Simulation summary

compound  case  method  ionization energy [eV]
monoclinic ZrO2  (0 0 1) slab, 10.4 Å film  GGA-PBEsol  7.06